Calculated properties

With r²SCAN, we obtain for orthorhombic Hf4N2Pt (Cmcm, No. 63) a reflectivity for light of wavelength 450 nm of 42 %, a reflectivity for light of wavelength 550 nm of 48 %, a reflectivity for light of wavelength 633 nm of 53 % and a reflectivity for light of wavelength 650 nm of 53 %. Calculations on tetragonal Au2GaHf (I4/mmm, No. 139) with r²SCAN yield a reflectivity for light of wavelength 450 nm of 58 %, a reflectivity for light of wavelength 550 nm of 60 %, a reflectivity for light of wavelength 633 nm of 59 % and a reflectivity for light of wavelength 650 nm of 59 %. Calculations on MgAgP (P63/mmc) with r²SCAN yield a reflectivity for light of wavelength 450 nm of 49 %, a reflectivity for light of wavelength 550 nm of 50 %, a reflectivity for light of wavelength 633 nm of 46 % and a reflectivity for light of wavelength 650 nm of 45 %. With r2SCAN+rVV10, we obtain for monoclinic KS3V (P21/m, No. 11) a reflectivity for light of wavelength 450 nm of 32 %, a reflectivity for light of wavelength 550 nm of 32 %, a reflectivity for light of wavelength 633 nm of 29 % and a reflectivity for light of wavelength 650 nm of 29 %. With r²SCAN, we obtain for tetragonal CaCu5Y4 (P4/mmm, No. 123) a reflectivity for light of wavelength 450 nm of 32 %, a reflectivity for light of wavelength 550 nm of 41 %, a reflectivity for light of wavelength 633 nm of 51 % and a reflectivity for light of wavelength 650 nm of 58 %. With r²SCAN, we obtain for HfZr3Rh4 (P4/mmm) a reflectivity for light of wavelength 450 nm of 34 %, a reflectivity for light of wavelength 550 nm of 38 %, a reflectivity for light of wavelength 633 nm of 50 % and a reflectivity for light of wavelength 650 nm of 52 %. Calculations on tetragonal P2Pd7Y (I4/mmm, No. 139) with r²SCAN yield a reflectivity for light of wavelength 450 nm of 49 %, a reflectivity for light of wavelength 550 nm of 54 %, a reflectivity for light of wavelength 633 nm of 54 % and a reflectivity for light of wavelength 650 nm of 54 %. With r²SCAN, we obtain for tetragonal Ba2CuGe4Pt3 (P-4m2, No. 115) a reflectivity for light of wavelength 450 nm of 45 %, a reflectivity for light of wavelength 550 nm of 53 %, a reflectivity for light of wavelength 633 nm of 62 % and a reflectivity for light of wavelength 650 nm of 62 %. With r²SCAN, we obtain for orthorhombic NiRhY2 (Amm2, No. 38) a reflectivity for light of wavelength 450 nm of 55 %, a reflectivity for light of wavelength 550 nm of 58 %, a reflectivity for light of wavelength 633 nm of 61 % and a reflectivity for light of wavelength 650 nm of 61 %. With r²SCAN, we obtain for tetragonal vanadium disilicide (I4/mmm, No. 139) a reflectivity for light of wavelength 450 nm of 45 %, a reflectivity for light of wavelength 550 nm of 45 %, a reflectivity for light of wavelength 633 nm of 38 % and a reflectivity for light of wavelength 650 nm of 37 %. Calculations on rhombohedral Fe6InN2Zn (R-3m, No. 166) with r²SCAN yield a reflectivity for light of wavelength 450 nm of 43 %, a reflectivity for light of wavelength 550 nm of 45 %, a reflectivity for light of wavelength 633 nm of 43 % and a reflectivity for light of wavelength 650 nm of 45 %. Calculations on HfTaSe4 (P2/m) with r2SCAN+rVV10 yield a reflectivity for light of wavelength 450 nm of 26 %, a reflectivity for light of wavelength 550 nm of 38 %, a reflectivity for light of wavelength 633 nm of 44 % and a reflectivity for light of wavelength 650 nm of 44 %. With r2SCAN+rVV10, we obtain for orthorhombic At2BrZr (Cmcm, No. 63) a reflectivity for light of wavelength 450 nm of 28 %, a reflectivity for light of wavelength 550 nm of 20 %, a reflectivity for light of wavelength 633 nm of 16 % and a reflectivity for light of wavelength 650 nm of 16 %. Calculations on cubic AlBaCu (P213, No. 198) with r²SCAN yield a reflectivity for light of wavelength 450 nm of 52 %, a reflectivity for light of wavelength 550 nm of 60 %, a reflectivity for light of wavelength 633 nm of 60 % and a reflectivity for light of wavelength 650 nm of 61 %. With r²SCAN, we obtain for tetragonal In4Sr3Y (P4/mmm, No. 123) a reflectivity for light of wavelength 450 nm of 62 %, a reflectivity for light of wavelength 550 nm of 58 %, a reflectivity for light of wavelength 633 nm of 60 % and a reflectivity for light of wavelength 650 nm of 60 %. Calculations on DyMg3 (Fm-3m) with r²SCAN yield a reflectivity for light of wavelength 450 nm of 49 %, a reflectivity for light of wavelength 550 nm of 62 %, a reflectivity for light of wavelength 633 nm of 55 % and a reflectivity for light of wavelength 650 nm of 55 %.